compound  symmetry  method  formation energy [eV per atom]  measured
Pd3BrCl5  P-1, triclinic  r²SCAN+rVV10  -0.63  -
In2SnTe  I-42d, tetragonal  HSE06+D3  -0.13  -
Ba3Nb2O8  C2/c  HSE06  -3.00  -
Ca2AsCl  R-3m, rhombohedral  HSEsol  -1.81  -
K2PdAs2  Cmcm  r2SCAN  -0.44  -
fergusonite LuNbO4  -  r²SCANh  -3.45  -
KMn4NCl6  Pm, monoclinic  r²SCAN+U  -1.45  -
LiCeIr  Pnma, orthorhombic  r2SCAN  -0.55  -
Eu2Ir5P2  R-3m, rhombohedral  r2SCAN  -0.73  -
CaCu2S2  Pnnm  r2SCAN  -1.07  -
CeZn6Al3  Cmcm, orthorhombic  r2SCAN  -0.18  -
MgF2·4H2O  I4/m  r²SCAN+D3  -1.57  -
LiAlW2N4  P-3m1  PBE  -0.75  -
SrTaO2N  Pmc21, orthorhombic  r²SCANh  -2.69  -
Ti4PtCd  P4/mmm  PBE  -0.36  -
monoclinic V2O3  -  r2SCAN  -2.65  V2O3 (R-3c): formation enthalpy = -2.52 eV/atom (298 K)